Formula; Symmetry; System; Method; Theoretical minimum direct band gap [eV]
In2Al2P3Sb; R3m, #160; +2% biaxial (11-20) strain at constant perpendicular cell length; r²SCAN; 0.536